According to HSE06, oxygen vacancy (V_O) close to the interface between amorphous Hf0.5Zr0.5O2 and amorphous SiO2 (2.7 Å from interface 1 in a-Hf0.5Zr0.5O2, coordinated by 2 Hf and 1 Zr) (remark: one site in one model; the glass itself may hold the carrier; includes a wider rearrangement of the stack; not converged with the cell's size; a lower structure may be missing; this method missed its lab check; includes rebonding) has a mass-weighted distortion ΔQ (+2/0) of 31.9 amu^½ Å. According to DD-r²SCAN, P on the O site in monoclinic HfO2 in P21/c (on O bonded to 4 Hf at 2.20 Å on average, magnetization 0 μB per cell at charge +5 and 1 μB per cell at charge +4, not the lowest-energy form at charge +5) (remark: it has rearranged away from the named sites; one charge is never the lowest (negative U); an unsure charge correction) has a total mass-weighted distortion ΔQ (+5/+4) of 6.83 amu^½ Å and a maximum atomic displacement between charge states +5 and +4 of 0.87 Å.